## Bi₆Ni₂Pt in P3̄1m, #162
r2SCAN+rVV10 results
width of hyperbolic range: 0.00 eV
mean interband ε2 from 800 to 2500 nm: 57